Computed values

| crystal | symmetry | case | method | result |
|---|---|---|---|---|
| monoclinic K₃BAs₂(110) | #15 | outermost layer As, subsurface K | r²SCAN+rVV10 | surface energy 0.42 J/m^2 |
| NbW4Mo3 | Pmmm | (011) surface, ending in NbW over WMo and, on the other side, ending in WMo over WMo and WMo | DFT (r2SCAN) | average surface energy 3.63 J/m^2; mean tensile surface stress τ (in-plane average) 3.4 N/m |